First-principles data

aqueous [Fe(C4H4O6)(H2O)3], octahedral, quintet, ligand bound by 1 alcohol OH and 2 carboxyl O, protonated at alcohol O and coordinated alcohol O; ligand, in any protonation state: L-tartrate by B3LYP-D4/C-PCM with no outer waters → shortest bond length from Fe to the ligand's carboxyl O 2.065 Å, longest bond length from Fe to the ligand's carboxyl O 2.122 Å, bond length from Fe to the ligand's alcohol OH 2.191 Å, bond length from Fe to water 2.168 Å
water-solvated [Fe(C2O4)(OH)(H2O)3] complex, octahedral, sextet, ligand bound by 2 carboxyl O; ligand, in any protonation state: oxalate by B3LYP-D4/C-PCM with no outer waters → shortest bond length from Fe to the ligand's carboxyl O 1.996 Å, longest bond length from Fe to the ligand's carboxyl O 2.060 Å, bond length from Fe to hydroxide 1.848 Å, shortest bond length from Fe to water 2.140 Å, longest bond length from Fe to water 2.147 Å